## IrRh2Pt (#119)
DFT (PBEsol) results
lowest zone-center optical phonon frequency (negative if imaginary): 149.3 cm^-1
e-ph resistivity at 300 K (I ∥ ab): 6.759 uOhm cm
e-ph resistivity at 300 K (I ∥ c): 8.089 uOhm cm
electron-phonon coupling constant λ: 0.386
electron MFP at 300 K: 6.728 nm

## ZnTl2 (#140), same cell size and shape as ZnIn2
vdW-DF-cx results
remark: without LO-TO splitting
highest-frequency Γ mode without LO–TO splitting: 158 cm^-1

## TaV2SiC4 (P3m1)
hybrid DFT (HSE06) results
V/N: 11.6 Å³ per atom

## Mg2La2Pd (#139)
SCAN results
density of states N(E) averaged over approximately E_F ± 0.2 eV: 0.807 states/eV per atom

## Ag2HgSnS4 (#121)
DFT (LDA) results
E_form: -0.31 eV atom⁻¹

## ordered Sc0.2Ga0.8N (#119)
DFT (PBEsol) results
C13: 141.4 GPa
C33: 248.7 GPa
C44: 84.27 GPa
ν_H: 0.315
aggregate compressional wave velocity V_P: 7.096 km s⁻¹
transverse wave speed c_T in a polycrystalline solid: 3.688 km s⁻¹

## Cd2InN (R-3m)
SevenNet-l3i5 (machine-learned potential) results
V/N: 19.7 Å³ per atom

## CsRbIBr (Imm2)
r²SCAN+D3(BJ) results
relative permittivity ε_r (electronic contribution, averaged over directions): 2.555
long-wavelength index of refraction (isotropic average): 1.598

## Sc3Al2GaN6 (P3m1)
vdW-DF2 results
effective mass of electrons: 0.30 m_0

## Ag2ZnSiS2Te2 (#5)
vdW-DF-C09 results
E_form: -0.29 eV atom⁻¹

## Pb3Ge11 (R3m)
DFT (r2SCAN) results
E_form: 0.16 eV atom⁻¹

## RbTlAu2I4 (#23)
hybrid DFT (HSE06) results
calculated band gap: 3.75 eV